Ca₂FeO₄ (#64); r2SCAN+U; formation energy: -2.53 eV per atom
ordered MgSe₀.₅S₀.₅ (#33); HSE06; static dielectric constant: 6.6
copper chromate (#63); r2SCAN+U; free path beyond which half of the heat is carried at 300 K by the Boltzmann equation in r2SCAN+U: 18.0 nm; share of the heat-carrying phonons' scattering that is by four-phonon collisions at 300 K by the Boltzmann equation in r2SCAN+U: 18.0 %
Y₅Pd₂ (#15); r2SCAN; formation energy: -0.54 eV per atom
Ba₂Hf₇O₁₆ (#148); HSE06; calculated least direct gap: 5.93 eV
InAsSe (P21/m); r2SCAN+rVV10; volume: 27.2 Å³ per atom
ordered Cd₀.₅Zn₀.₅Te (#115); HSE06; calculated least direct gap: 1.82 eV; calculated band gap with spin-orbit coupling: 1.52 eV
ordered Mg₀.₅Zn₀.₅S (#33); HSEsol; electronic permittivity: 4.41; lowest optical vibration at Γ: 74 cm⁻¹; highest vibration at Γ, with the longitudinal shift: 412 cm⁻¹
Mg2PdIn (F-43m), (311) surface; r2SCAN (remark: perhaps lowered by a distortion); surface energy: 0.75 J/m²
LaGaSe₂ (#166); r2SCAN; formation energy: -1.45 eV per atom
NdBr2Cl (Pm); derived from HSE06, and from the Bethe-Salpeter equation (on r2SCAN's bands, from G0W0's gap), with any spin-orbit correction; photon energy of the first bright exciton, with its try's spin-orbit shift: 5.42 eV
Ta₃W₂Os (#65); the Boltzmann equation for a metal (on r2SCAN's electron-phonon coupling, with PBEsol's spin-orbit correction); mean free path of electrons at 300 K in r2SCAN, with any correction for spin-orbit coupling: 14.0 nm; phonon-limited resistivity at 300 K in r2SCAN, with any correction for spin-orbit coupling: 11.28 μΩ cm; resistivity at 300 K of a square wire 8 nm wide in r2SCAN, with any correction for spin-orbit coupling: 27.0 μΩ cm; Drude lifetime of the electrons at 300 K in r2SCAN, with any correction for spin-orbit coupling: 18.0 fs; ratio of the highest to the lowest resistivity by direction: 1.08; phonon-limited resistivity at 300 K along the best direction: 10.91 μΩ cm